Within PBEsol, monoclinic MgBa$_5$ (No. 12) is found to have an elastic Debye temperature of 118.5 K. Within HSE06, the monoclinic PbIn$_2$HgCl$_4$ (010) surface (No. 12) (film 6.5 angstroms in thickness) is found to have a surface energy of 0.16 J/m2. Zn substituting for Co in CoPtNi2Al2 (P4mm) (1 in 4) was studied in r2SCAN (remark: doubtful: the result may have an error that comes from the set-up or the analysis), where its mean distance from the doped site to its 13 nearest neighbours equals 2.711 Å. Within r2SCAN+rVV10, triclinic Al$_3$Pd$_7$ (No. 2) is found to have a density of states within about 0.4 eV of the Fermi level of 0.298 states/eV per atom. The neutral S self-interstitial in rhombohedral NbZr$_3$S$_8$ (No. 166) (simulation box of 24 atoms) was studied in LDA, where its density of states within about 0.4 eV of the Fermi level equals 0.363 states/eV per atom. A neutral Zn-on-Au antisite (next to 1 Au and 11 Zn) in orthorhombic Zn$_{13}$Au$_3$ (No. 38) (simulation box of 32 atoms) was studied in HSEsol, where its density of states within about 0.4 eV of the Fermi level equals 0.260 states/eV per atom. Within HSE06, cubic Sn$_3$CdTe$_4$ (No. 221) is found to have a theoretical band gap of 0.00 eV. As measured, Sn3CdTe4 (rock salt, Fm-3m) has an optical gap of 0.8 eV (film, 298 K, direct, approximate, optical transmission). the orthorhombic TaLa$_2$N$_3$O (100) surface (No. 71) (film 5.9 angstroms in thickness) was studied in MACE-MPA-0 (machine-learned potential), where its surface energy equals 1.23 J/m2.